Formula & Symmetry & System & Theory & Remark & Heat of formation [eV atom⁻¹] \\
\hline
Hf2 O6 Sn1 Sr1 & No. 38 & - & r²SCAN & - & -3.23 \\
Mn1 Ru3 & No. 123 & - & GGA-PBE & - & 0.05 \\
ordered In$_{0.4}$Ga$_{0.4}$Al$_{0.2}$N & No. 119 & - & GGA-PBEsol & - & -0.47 \\
Ir3Ag3Sb2 & P4mm & - & MACE-MPA-0 (machine-learned potential) & - & 0.15 \\
Be1 Te3 & No. 113 & - & PET-OMat-S (machine-learned potential) & doubtful: it relaxed to a cell whose proportions differ from the given one's by over 8% & 0.21 \\
La4Hf3O12 & R-3 & - & GGA-PBE & - & -3.54 \\
divanadium pentasulfide & No. 65 & initial space group Cmmm & LDA & - & -0.62 \\
As5 In6 Sb1 & No. 156 & - & GGA-PBEsol & - & -0.16 \\